First-principles data

chromium phosphide (P6_3/mmc, no. 194)
functional: DFT (LDA)
remark: doubtful
⟨vF⟩: 3.592 10⁵ m/s

SiGe (P6_3/mmc, no. 194)
functional: revPBE
⟨vF⟩: 11.68 10⁵ m/s

palladium monogermanide (Pmma, no. 51)
functional: DFT-PBEsol
remark: doubtful
⟨vF⟩: 6.709 10⁵ m/s

NbMoN2 (P4/mmm, no. 123)
functional: DFT-PBEsol
remark: doubtful
⟨vF⟩: 5.582 10⁵ m/s

Gd2SeP (R-3m, no. 166), +1% biaxial strain in the (0001) plane
functional: DFT (r2SCAN)
⟨vF⟩: 6.144 10⁵ m/s
maximum site-projected spin moment: 6.809 Bohr magnetons

CuIn (P4/mmm), started as Cmmm
functional: DFT (r2SCAN)
remark: doubtful
⟨vF⟩: 11.46 10⁵ m/s

B11 AgTi, -0.75% biaxial strain in the (001) plane
functional: DFT-PBE
remark: doubtful
⟨vF⟩: 2.513 10⁵ m/s

hexagonal close-packed palladium
functional: DFT-PBE
⟨vF⟩: 2.353 10⁵ m/s
G_VRH: 34.57 GPa
Hill-averaged Young's modulus: 97.04 GPa
single-crystal elastic constant C11: 226.1 GPa
single-crystal elastic constant C12: 163.7 GPa
single-crystal elastic constant C13: 120.4 GPa
measured: Pd (Fm-3m): shear modulus = 43 GPa (polycrystal), Young's modulus = 121 GPa (isotropic mean value)

L10 CuNi (P4/mmm, no. 123)
functional: DFT-PBE
⟨vF⟩: 2.984 10⁵ m/s

CdHg2 (I4/mmm, no. 139)
functional: DFT-PBEsol
remark: doubtful
⟨vF⟩: 11.00 10⁵ m/s

Pb2SbBr (P4/mmm, no. 123), on the lattice of Pb2SbCl
functional: DFT-PBE
remark: doubtful
⟨vF⟩: 6.003 10⁵ m/s

molybdenum diarsenide (I4/mmm, no. 139)
functional: LDA (VWN)+SOC
remark: doubtful
⟨vF⟩: 5.583 10⁵ m/s

silver (Im-3m, no. 229)
functional: DFT-PBEsol
⟨vF⟩: 13.73 10⁵ m/s

InAu (Fm-3m, no. 225)
functional: DFT-PBEsol
remark: doubtful
⟨vF⟩: 13.04 10⁵ m/s

4H-gold (P6_3/mmc, no. 194), +1.5% uniaxial strain along [0001]
functional: TPSS
⟨vF⟩: 13.19 10⁵ m/s

Pb3Sn (Fm-3m, no. 225)
functional: DFT-PBEsol
remark: doubtful
⟨vF⟩: 10.53 10⁵ m/s

β′-ZnAu
functional: DFT-PBE
remark: doubtful
⟨vF⟩: 15.23 10⁵ m/s

TiWN2 (P-6m2), -1% biaxial strain in the (0001) plane
functional: rev-vdW-DF2
⟨vF⟩: 2.325 10⁵ m/s

zirconium nitride (P6_3/mmc, no. 194), +1.5% uniaxial strain along [11-20], other dimensions held
functional: AM05
remark: doubtful
⟨vF⟩: 4.732 10⁵ m/s

MgSi3 (P-6m2, no. 187)
functional: RPBE
remark: doubtful
⟨vF⟩: 11.46 10⁵ m/s

GaAuSe2 (P3m1, no. 156), at 2 GPa
functional: DFT (LDA)
remark: doubtful
⟨vF⟩: 2.973 10⁵ m/s

tellurium (C2/m, no. 12)
functional: DFT-PBE
⟨vF⟩: 6.413 10⁵ m/s

InBP2 (P-6m2, no. 187)
functional: rev-vdW-DF2
⟨vF⟩: 3.048 10⁵ m/s

NbHfN2 (P4/mmm, no. 123)
functional: DFT-PBE
remark: doubtful
⟨vF⟩: 8.396 10⁵ m/s